First-principles data

Q: What does r2SCAN+rVV10 give for the reaction [C2H3O2]* + Mo(C6H6)2 → [C2H3O2]Mo(C6H6)* + C6H6 at a full inhibitor layer of acetic acid (bound by AcOH + OH* → C2H3O2* + H2O; 3.4 per nm²) on a-SiO2 with a surface OH coverage of 4.1 per nm² (1.45 nm² cell) (remark: not checked against measurements; from a constrained structure, not a true saddle; one patch of a glass that a learned potential made; the slab has a lower form)?
A: The Ea from the adsorbed state is 2.06 eV.

Task: estimate the RPBE//r2SCAN+rVV10 result for the reaction H2O(g) → OH* + H* (dissociative adsorption) at the two atoms of one dimer (bare Si and bare Si) on 2×1-reconstructed Si(001) with all other surface sites terminated by Cl (2.36 nm² cell) (remark: r2SCAN+rVV10 missed its lab check on barriers).
Answer: Ea (from the adsorbed state) 0.44 eV, barrier height measured from the separated reactants -0.25 eV and Ea,rev 2.04 eV

Task: estimate the HSE06-D3(BJ)//r2SCAN+rVV10 result for the reaction Ru(CO)3(tmm·H)* + H2 → RuH(CO)3(tmm·H)* + H* (with that H on an atom that held the fragment) on β-Si3N4(0001) with 6.0 OH and 6.0 NH per nm², carrying the product of O-H* + Ru(tmm)(CO)3 → O-Ru(CO)3(tmm·H)* (1.50 nm² cell) (remark: not checked against measurements; the slab has a lower form).
Answer: Ea from the adsorbed state 0.82 eV, energy of the transition state with respect to the separated reactants 0.73 eV and reaction energy from the separated reactants to the adsorbed products -0.04 eV

Task: estimate the HSE06-D3(BJ)//r2SCAN+rVV10 result for the reaction N-AlMe(OiPr)* + NH3 + NH3 → N-Al(NH2)(OiPr)* + CH4 + NH3 (co-reactant's ligand exchange; following N-H* + AlMe2(OiPr) → N-AlMe(OiPr)* + CH4; the grafted Al is bonded to one N and one NH2 of the surface) on AlN(10-10), with one NH2 on each top Al and one H on each top N (0.93 nm² cell) (remark: r2SCAN+rVV10 missed its lab check on barriers; a higher saddle may lie on the way; the saddle covers only a later part of the step).
Answer: activation barrier from the adsorbed state 2.51 eV, ETS − E(separated reactants) 1.61 eV, backward barrier from the adsorbed products 2.47 eV and overall energy barrier including desorption (largest rise from any state to a later one) 2.51 eV

Q: What does optB88-vdW//r2SCAN+rVV10 give for the reaction CoCp(CO)2 → Co(C5H5)(CO)* + CO (CoCp(CO)2 = dicarbonyl(cyclopentadienyl)cobalt) on a-Al2O3 with a surface OH coverage of 7.2 per nm² (1.11 nm² cell) (remark: r2SCAN+rVV10 missed its lab check on barriers; includes a surface proton's move; one patch of a glass that a learned potential made; the slab has a lower form)?
A: The Ea from the adsorbed state is 1.58 eV.

Q: What does r2SCAN+rVV10 give for the reaction GeH4(g) → GeH3* + H* (dissociative adsorption; GeH3 goes to the C atom and H to the Si atom) at an atom of a step's edge and the lower terrace's nearest (bare C and bare Si) on otherwise H-terminated 4H-SiC(0001) with bilayer steps (2.62 nm² cell) (remark: this method missed its lab check on barriers; a barrierless path may exist; a lower path may exist)?
A: The activation barrier from the adsorbed state is 0.11 eV, the ETS − E(separated reactants) is -0.11 eV, the Ea,rev is 2.97 eV and the Ea,overall (largest energy increase from any state to a later one) is 0.11 eV.

Q: What does rev-vdW-DF2//r2SCAN+rVV10 give for the reaction RuCp2 → Ru(C5H5)* + C5H5* (RuCp2 = bis(cyclopentadienyl)ruthenium) on bare Cu(111) (0.88 nm² cell) (remark: r2SCAN+rVV10 missed its lab check on barriers; the saddle may be that of another motion)?
A: The Ea from the adsorbed state is 2.63 eV and the energy of the transition state with respect to the separated reactants is 2.06 eV.

Task: estimate the RPBE//r2SCAN+rVV10 result for the reaction SiMe3(NMe2) → C5H14NSi* + H* (by C-H scission; SiMe3(NMe2) = (dimethylamino)trimethylsilane) on (0001) surface of cobalt with all fcc hollow sites occupied by hydrogen atoms (0.84 nm² cell) (remark: r2SCAN+rVV10 missed its lab check on barriers).
Answer: Ea from the adsorbed state 2.17 eV and energy of the transition state with respect to the separated reactants 2.54 eV

Task: estimate the rev-vdW-DF2//r2SCAN+rVV10 result for the reaction C5H13O2Si* + H2O → C5H14O3Si + H* at a full inhibitor layer of trimethoxy(propyl)silane (bound by Si(nPr)(OMe)3 + H* → SiC5H13O2* + CH4O; 1.6 per nm²) on amorphous Ta2O5 with 4.7 OH per nm² (1.27 nm² cell) (remark: r2SCAN+rVV10 missed its lab check on layers' densities and losses; one patch of a glass that a learned potential made; other bonds change too; the slab has a lower form).
Answer: Ea from the adsorbed state 2.47 eV, energy of the transition state with respect to the separated reactants 1.97 eV, reaction energy from the separated reactants to the adsorbed products -0.10 eV, ΔEr for non-interacting reactants going to non-interacting products 1.37 eV and reaction energy for desorption of the gaseous product 1.46 eV

Q: What does rev-vdW-DF2//r2SCAN+rVV10 give for the reaction Mo(CO)6 → Mo(CO)5* + CO on model native oxide of Cu: Cu2O(100), bridging OH coverage 5.6 per nm² (1.43 nm² cell) (remark: r2SCAN+rVV10 missed its lab check on barriers)?
A: The Ea from the adsorbed state is 1.09 eV and the energy of the transition state with respect to the separated reactants is 0.70 eV.

Q: What does RPBE//r2SCAN+rVV10 give for the reaction CH3* + H* → CH4(g) (recombinative desorption) at two neighbouring top atoms (Ga-CH3 and Ga-H) on biaxially strained (+3.0%) GaN(0001) with H termination outside the reaction site (H on three top atoms in four, 1.11 nm² cell) (remark: r2SCAN+rVV10 missed its lab check on barriers)?
A: The activation energy Ea is 2.36 eV and the backward barrier from the adsorbed products is 0.88 eV.

Task: estimate the RPBE//r2SCAN+rVV10 result for the reaction O-H* + Sn(NMe2)4 → O-Sn(NMe2)3* + HNMe2 (first ligand exchange) on hydroxylated m-HfO2(001), OH_br density = 7.6 nm⁻² (br = bridging) (1.06 nm² cell) (remark: r2SCAN+rVV10 missed its lab check on barriers; a barrierless path may exist; crowded by its periodic images).
Answer: activation barrier from the adsorbed state 0.04 eV, ETS − E(separated reactants) 1.23 eV and backward barrier from the adsorbed products 0.23 eV